Computed values

crystal; system; theory; remark; E_seg relative to a substitutional site in bulk Cu (negative if bound) [eV]
Si dopant in an asymmetrical Σ9 [1-10] (111)/(-1-15) tilt grain boundary of FCC Cu; Cu substitutional site, 2.4 Å off the boundary plane, 1 solute/1.00 nm²; DFT-r2SCAN; this method missed its lab check; -0.10